Computed values

Q: What does B3LYP-D4/C-PCM give for the first intermediate in the aqueous cleavage of the Si-Si bond of Si(OH)2-Si on an edge of a ten-atom cage cut from silicon and capped with H, as on a (100) face (a cluster model of silicon) by HF (3 further explicit waters, etchant at 1 mol/L, associative path; at this point: adduct)?
A: The Si-Si distance (bond to the leaving group) is 2.448 Å, the Si-F distance (new bond) is 1.815 Å and the angle between the new bond and the bond to the leaving group is 171 degrees.

Task: estimate the B3LYP-D4/C-PCM result for the intermediate in the aqueous cleavage of the Si-Si bond of Si(OH)3-SiH3 (a cluster model of silicon) by water (helped by H3PO4) (3 further explicit waters, etchant at 1 mol/L, associative path; at this point: adduct).
Answer: Si-Si distance (bond to the leaving group) 2.442 Å

Q: What does B3LYP-D4/C-PCM give for the first transition state in the aqueous cleavage of the Si-Si bond of SiH2(OH)-SiH3 (a cluster model of silicon) by HF2⁻ (3 further explicit waters, etchant at 1 mol/L, associative path; at this point: Si-F forms)?
A: The Si-Si distance (bond to the leaving group) is 2.343 Å, the magnitude of the imaginary frequency is 79 cm-1, the Si-F distance (forming bond) is 2.253 Å and the angle between the forming bond and the bond to the leaving group is 76 degrees.

Task: estimate the B3LYP-D4/C-PCM result for the first transition state in the aqueous oxidation of the Si-Si bond of SiH(SiH3)F-SiH3 (a cluster model of silicon) by peracetic acid (3 further explicit waters, etchant at 1 mol/L, multistep oxidation; at this point: Si-O forms and 2 H transfers).
Answer: Si-Si distance (bond to the leaving group) 2.359 Å, magnitude of the imaginary frequency 510 cm-1, Si-O distance (forming bond) 1.979 Å and angle between the forming bond and the bond to the leaving group 90 degrees

Q: What does B3LYP-D4/C-PCM give for the second transition state in the aqueous cleavage of the Si-Si bond of Si(SiH3)(SnH3)(OH)-SiH3 (a cluster model of SiGeSn) by OH⁻ (3 further explicit waters, etchant at 1 mol/L, associative path; at this point: Si-Si breaks)?
A: The Si-Si distance (bond to the leaving group) is 3.041 Å and the magnitude of the imaginary frequency is 61 cm-1.

Q: What does B3LYP-D4/C-PCM give for the second intermediate in the aqueous cleavage of the Si-Si bond of Si(OH)3-SiH3 (a cluster model of silicon) by water (2 further explicit waters, in pure water, associative path; at this point: adduct)?
A: The Si-Si distance (bond to the leaving group) is 2.425 Å.

Q: What does B3LYP-D4/C-PCM give for the third transition state in the aqueous cleavage of the Si-Si bond of SiH2(SiH3)-SiH3 (a cluster model of silicon) by HO2⁻ (keeping its O-O bond) (3 further explicit waters, etchant at 1 mol/L, associative path; at this point: H transfer)?
A: The Si-Si distance (bond to the leaving group) is 4.480 Å and the magnitude of the imaginary frequency is 616 cm-1.

Q: What does B3LYP-D4/C-PCM give for the second transition state in the aqueous cleavage of the Si-Si bond of Si(SiH3)2(OH)-SiH3 (a cluster model of silicon) by OH⁻ (1 further explicit water, etchant at 1 mol/L, associative path; at this point: Si-Si breaks)?
A: The Si-Si distance (bond to the leaving group) is 2.745 Å and the magnitude of the imaginary frequency is 82 cm-1.

Q: What does B3LYP-D4/C-PCM give for the intermediate in the aqueous oxidation of the Si-Si bond of Si(OH)F2-SiH3 (a cluster model of silicon) by H2O2 (3 further explicit waters, etchant at 1 mol/L, multistep oxidation; at this point: adduct)?
A: The Si-Si distance (bond to the leaving group) is 2.361 Å.

Task: estimate the B3LYP-D4/C-PCM result for the first intermediate in the aqueous cleavage of the Si-Si bond of SiH(OH)-Si on an edge of a ten-atom cage cut from silicon and capped with H, as on a (100) face (a cluster model of silicon) by F⁻ (3 further explicit waters, etchant at 1 mol/L, associative path; at this point: adduct).
Answer: Si-Si distance (bond to the leaving group) 2.481 Å, Si-F distance (new bond) 1.810 Å and angle between the new bond and the bond to the leaving group 173 degrees

Q: What does B3LYP-D4/C-PCM give for the transition state in the aqueous cleavage of the Si-Si bond of SiH2(SiH3)-SiH3 (a cluster model of silicon) by two HF (3 further explicit waters, etchant at 1 mol/L, its parts already together, direct path with no adduct; at this point: Si-F forms, Si-Si breaks and 5 H transfers)?
A: The Si-Si distance (bond to the leaving group) is 3.146 Å, the magnitude of the imaginary frequency is 425 cm-1, the Si-F distance (forming bond) is 1.687 Å and the angle between the forming bond and the bond to the leaving group is 166 degrees.

Task: estimate the B3LYP-D4/C-PCM result for the second transition state in the aqueous oxidation of the Si-Si bond of SiH2(OH)-SiH2PH2 (a cluster model of phosphorus-doped silicon) by peracetic acid (3 further explicit waters, etchant at 1 mol/L, multistep oxidation; at this point: Si-O forms, Si-Si breaks and O-O breaks).
Answer: Si-Si distance (bond to the leaving group) 2.413 Å and magnitude of the imaginary frequency 382 cm-1